DFT results

As6 Ba3 K8 Li4 Ni3 S6 (space group #51); r2SCAN; density 3.41 g cm⁻³; E$_{compound}$ − E$_{competing}$ phases 46 meV atom⁻¹; energy of cohesion 3.41 eV/atom